{"formula": "In5PAs4", "sg": "Imm2", "case": "(100) surface, 6.4 Å film", "xc": "HSE06", "average distance from each atom to its closest neighbor [angstrom]": 2.595, "separation of the film's two opposite outermost atomic planes [angstrom]": 4.819, "smallest interatomic separation [angstrom]": 2.518}
{"formula": "TiSbTe", "sg": "Immm", "case": "(001) surface, 12.9 Å film", "xc": "r2SCAN", "average distance from each atom to its closest neighbor [angstrom]": 2.867, "separation of the film's two opposite outermost atomic planes [angstrom]": 11.99, "smallest interatomic separation [angstrom]": 2.815}
{"formula": "Ag8In2Sn", "sg": "No. 12", "case": "(110) facet, 8.1 Å thick", "xc": "r2SCAN", "average distance from each atom to its closest neighbor [angstrom]": 2.811, "separation of the film's two opposite outermost atomic planes [angstrom]": 7.204, "smallest interatomic separation [angstrom]": 2.760}
{"formula": "Zr2ZnC", "sg": "No. 63", "case": "(001) facet, 9.1 Å thick", "xc": "r2SCAN", "average distance from each atom to its closest neighbor [angstrom]": 2.359, "separation of the film's two opposite outermost atomic planes [angstrom]": 6.954, "smallest interatomic separation [angstrom]": 2.250}
{"formula": "CrMnIrSi", "case": "(110) film, about 8 Å thick, with Ti for the outermost Cr", "xc": "PBEsol", "remark": "doubtful", "average distance from each atom to its closest neighbor [angstrom]": 2.477, "height difference Δz between the highest and lowest atoms [angstrom]": 6.546, "nearest-neighbour separation between a substitutional atom and the host film [angstrom]": 2.567}
{"formula": "WSTe", "sg": "No. 6", "case": "atomically thin sheet, 1 monolayer", "xc": "r²SCAN+D3(BJ)", "average distance from each atom to its closest neighbor [angstrom]": 2.506, "height difference Δz between the highest and lowest atoms [angstrom]": 3.691, "a [angstrom]": 3.354, "lattice parameter b [angstrom]": 5.769}
{"formula": "W3Ag2", "sg": "No. 12", "case": "(001) facet, 7.9 Å thick", "xc": "PBEsol", "average distance from each atom to its closest neighbor [angstrom]": 2.580, "separation of the film's two opposite outermost atomic planes [angstrom]": 7.229, "smallest interatomic separation [angstrom]": 2.448}
{"formula": "rutile-type SiO2", "case": "(100) facet, 8.4 Å thick", "xc": "r2SCAN", "average distance from each atom to its closest neighbor [angstrom]": 1.728, "separation of the film's two opposite outermost atomic planes [angstrom]": 8.058, "smallest interatomic separation [angstrom]": 1.683}